Calculated properties

formula  space group  theory  remark  magnetization M [μB/atom]
CsNiO2  C2/m  DFT-r2SCAN  the magnetic order is undecided  0.00
CuTi2Si4  Cmcm  DFT-r2SCAN  -  0.00